First-principles data

Compound, System, Method, Remark, Harmonic wavenumber (intensity-weighted mean) [cm-1], Harmonic wavenumber with D in place of H [cm-1]
α-cristobalite SiO2(101) with 4.9 single silanols per nm², "band of the antisymmetric Si-C stretch of CH3 bonded to Si (mixed with the motion of the slab's own bonds; rock of CH3 bonded to Si; 2 modes per cell) at the reacting site before the step O-SiMe3* + ZrCl4 → O-ZrCl3* + SiMe3Cl (earlier: SiMe3(NMe2) binds at O-H and loses NMe2 as HNMe2), 1.6 nm² cell", r2SCAN+rVV10, "such values missed their lab check in r2SCAN+rVV10; less sure, as it couples to atoms that were held", 690, 589